First-principles data

When one triplet O2 molecule in PSG with a 1:8 P:Si atomic ratio (modeled as Si32P4O74) (closest guest–host pair O···O at 2.49 Å, in one cell's bottleneck centred 2.11 Å from the nearest atom of the glass without the guest) is calculated with rev-vdW-DF2 on r²SCAN+rVV10 geometries (remark: not checked against measurements; the glass is a bond-switching model; the search can miss sites where the gas takes an electron or reacts), the Ea for permeation (highest transition state on the easiest route through the glass vs. the free gas) is 0.72 eV and the diffusion energy barrier ΔE_diff (top of the easiest pathway through the glass, with the lowest-energy site as zero) is 0.99 eV.
When a Ga atom (bonded to 4 O; 2.54 Å from the defect) at interstitial H (charge +1; as a hydroxyl; nearest metals Ga at 2.3 Å, Zn at 2.5 Å, Ga at 2.5 Å, Ga at 2.5 Å and Zn at 2.8 Å) in amorphous In-Ga-Zn oxide (In:Ga:Zn = 1:4:1) is calculated with r²SCAN (remark: not checked against measurements; a learned potential made the glass; without the cell's charged background, about 0.2 eV higher per unit of positive charge; with the core hole its sign may differ), the initial-state Ga 1s core-level binding energy shift relative to the Ga average in the defect-free film is 0.17 eV and the initial-state contribution to the Ga 1s binding energy shift, referenced to the same atom with no defect present is 0.16 eV.
We ran PBE0-D3(BJ)//ωB97X-D3(BJ) on the gas-phase dissociative ionization e⁻ + SiCl3(OMe) → SiCl2(OMe)⁺ + Cl + 2 e⁻ (remark: not checked against measurements) and found that its thermodynamic threshold (T = 0 K) is 12.05 eV.
We ran HSE06 on r²SCAN geometries on a Ga atom (bonded to 4 O at 1.82 to 1.94 Å) in InGaZnO4 (amorphous, low density, 4.75 g/cm³) (quenched, defect-free, sample ID 4) (remark: such values missed their lab check; a learned potential made the glass; the sign means little, as η is near 1) and found that its C_Q (e²qQ/h) of ⁷¹Ga is -21.8 MHz.